WC gives orthorhombic La3Zn2Sn2 [Immm] a DOS near E_F (about ±0.2 eV) of 0.882 states/eV per atom.
HSE06 predicts that the (1 0 0) surface of tetragonal Ag2CuSbSe4 [I-42m] (film thickness 8.6 Å) has a DOS near E_F (about ±0.2 eV) of 0.448 states/eV per atom.
r2SCAN+rVV10 gives tetragonal GaSb [I-4m2] a DOS near E_F (about ±0.2 eV) of 0.366 states/eV per atom and an average electron speed at the Fermi level of 12.63 10⁵ m/s.
HSE06 predicts that the (1 1 0) surface of tetragonal CoNi4 [I4/m] (film thickness 11.6 Å) has a DOS near E_F (about ±0.2 eV) of 0.229 states/eV per atom, a DOS spin polarization near E_F of -18.00 % and a max. atomic spin moment m_s of 2.143 μB.
PBEsol predicts that the (1 0 0) surface of tetragonal MnFe2B [I-4] (film thickness 8.3 Å) (remark: doubtful) has a DOS near E_F (about ±0.2 eV) of 1.090 states/eV per atom, a DOS spin polarization near E_F of -7.37 % and a max. atomic spin moment m_s of 2.372 μB.
r2SCAN predicts that HfPdCu [P4/mmm] has a DOS near E_F (about ±0.2 eV) of 0.407 states/eV per atom.
HISS predicts that the (1 0 0) surface of orthorhombic VW2GeSi5 [Fmm2] (film thickness 4.5 Å) has a DOS near E_F (about ±0.2 eV) of 0.367 states/eV per atom.
HSE12s gives the (110) surface of Mg3La4Ge [P4/mmm] (5.6 Å film) a DOS near E_F (about ±0.2 eV) of 0.942 states/eV per atom.
OFR2 predicts that tetragonal Ti2TaSi2 [P4/mbm] has a DOS near E_F (about ±0.2 eV) of 0.439 states/eV per atom.
LDA predicts that the (1 0 1) surface of tetragonal Zr2BiO2 [I4/mmm] (film thickness 3.5 Å) has a DOS near E_F (about ±0.2 eV) of 0.388 states/eV per atom.
r2SCAN predicts that the (1 0 1) surface of tetragonal BaCaSb [P4/nmm] (film thickness 12.9 Å) has a DOS near E_F (about ±0.2 eV) of 0.877 states/eV per atom.
HSE06 gives the (1 0 1) surface of tetragonal V6Ga2C [I4/mmm] (film thickness 13.2 Å) a DOS near E_F (about ±0.2 eV) of 0.394 states/eV per atom.
MS-PBEl predicts that a film with its surfaces parallel to the (100) planes of CuZn2Al (thickness: approx. 9 Å, indexing: ordered cell) (remark: doubtful) has a DOS near E_F (about ±0.2 eV) of 0.280 states/eV per atom.
r2SCAN+SOC predicts that the (0 1 0) surface of orthorhombic Y2PtSi [Amm2] (film thickness 7.9 Å) has a DOS near E_F (about ±0.2 eV) of 0.793 states/eV per atom.
r2SCAN gives a film with its surfaces parallel to the (110) planes of MoP (thickness ~8 Å, N replacing the outermost P atoms) a DOS near E_F (about ±0.2 eV) of 0.694 states/eV per atom.
MS-PBEl gives the (1 1 0) surface of orthorhombic HfTi2Se [Cmcm] (film thickness 9.9 Å) a DOS near E_F (about ±0.2 eV) of 0.710 states/eV per atom.
r2SCAN gives the (0 1 0) surface of orthorhombic TiNi2CuAl2 [Amm2] (film thickness 8.5 Å) a DOS near E_F (about ±0.2 eV) of 0.601 states/eV per atom.
vdW-DF-C09 gives a film with its surfaces parallel to the (100) planes of Y2Ni2Sn (thickness: approx. 7 Å, indexing: ordered cell, substitution: Ir for outermost Ni) (remark: doubtful) a DOS near E_F (about ±0.2 eV) of 0.704 states/eV per atom.
LDA predicts that the (11-20) surface of hexagonal ZrPdAg [P6_3/mmc] (film thickness 7.1 Å) (remark: doubtful) has a DOS near E_F (about ±0.2 eV) of 0.936 states/eV per atom.
HSE06 gives the (110) surface of Y3CoTe [P21/m] (6.9 Å film) a DOS near E_F (about ±0.2 eV) of 0.761 states/eV per atom.
LDA gives U2Pt2In [P4/mbm] (remark: not the ground state) a DOS near E_F (about ±0.2 eV) of 2.800 states/eV per atom, a DOS spin polarization near E_F of 68.31 % and a max. atomic spin moment m_s of 1.387 μB.
HSE06 gives the (10-11) surface of rhombohedral Zn4Al [R-3m] (film thickness 9.6 Å) (remark: doubtful) a DOS near E_F (about ±0.2 eV) of 0.264 states/eV per atom.
HSE12s gives tetragonal Ag3Cu7 [P4/mmm] a DOS near E_F (about ±0.2 eV) of 0.246 states/eV per atom.
LDA predicts that the (10-10) surface of trigonal Mn2Ga2Sn [P-3m1] (film thickness 11.3 Å) has a DOS near E_F (about ±0.2 eV) of 0.768 states/eV per atom, a DOS spin polarization near E_F of -42.84 % and a max. atomic spin moment m_s of 3.788 μB.
v2-sregTM predicts that the (1 1 0) surface of orthorhombic Ni4InSb [Cmcm] (film thickness 10.9 Å) has a DOS near E_F (about ±0.2 eV) of 0.705 states/eV per atom.
HISS+SOC predicts that a film with its surfaces parallel to the (001) planes of AuIn (thickness ~13 Å, Pd replacing the outermost In atoms) (remark: doubtful) has a DOS near E_F (about ±0.2 eV) of 0.224 states/eV per atom.
HSE06 gives the (0 0 1) surface of monoclinic Ti5Nb2 [C2/c] (film thickness 5.4 Å) (remark: doubtful: the cells may differ in a second way, such as a distortion that only some of them made, so their differences needn't come from the stated change) a DOS near E_F (about ±0.2 eV) of 0.794 states/eV per atom.
BLYP gives a film with its surfaces parallel to the (010) planes of Pd6AuZn2 (~11 Å thick ({001} of the parent tetragonal lattice), outermost Pd replaced by Pt) a DOS near E_F (about ±0.2 eV) of 0.684 states/eV per atom.
HSE06 gives the (1 1 0) surface of tetragonal Ti3InAl2 [P4/mmm] (film thickness 8.1 Å) a DOS near E_F (about ±0.2 eV) of 0.723 states/eV per atom.
r2SCAN gives the (100) surface of Li2RuSnO6 [Pnn2] (7.4 Å film) a DOS near E_F (about ±0.2 eV) of 0.135 states/eV per atom, a DOS spin polarization near E_F of -95.96 % and a max. atomic spin moment m_s of 1.772 μB.
HSE06 predicts that the (1 0 0) surface of tetragonal LaZr2Ga2 [I4/mmm] (film thickness 8.5 Å) has a DOS near E_F (about ±0.2 eV) of 1.113 states/eV per atom.
r2SCAN gives the (11-20) surface of rhombohedral Sn2AsTe [R-3m] (film thickness 4.2 Å) a DOS near E_F (about ±0.2 eV) of 0.289 states/eV per atom.